Computed values

DFT-HSE06 gives the Re<sub>Si</sub> defect in α-quartz silica in P3<sub>2</sub>21 (net spin moment: 1 μB for charge +2, 2 μB for charge +1) (remark: such values missed their lab check) a 0 K emission peak width (FWHM) for capture of a CBM electron by the +2 charge state of 0.64 eV.